Calculations on Cs2Mo3AsS2 [Amm2] with DFT-PBEsol yield a density of 5.63 g/cm³ and a states at Fermi level of 0.14 per eV per atom. With r2SCAN+rVV10, we obtain for tetragonal CdMnSe₂ [#122] a density of 5.12 g/cm³, an energy above competing phases of 13 meV/atom and a cohesive energy of 3.36 eV/atom. Calculations on hexagonal Ta₂V₃Fe [#194] with DFT-r2SCAN yield a density of 10.93 g/cm³, an energy above competing phases of -9 meV/atom, a cohesive energy of 5.91 eV/atom and a states at Fermi level of 0.70 per eV per atom. Calculations on alpha-MnSe [Fm-3m] with DFT-r2SCAN yield a density of 5.58 g/cm³, an energy above competing phases of 40 meV/atom and a cohesive energy of 3.78 eV/atom. Experiment gives MnSe (Fm-3m) a density of 5.55 g/cm³ (288 K) and a cohesive energy of 697.5 kJ/mol (α, 298 K, mass spectrometry).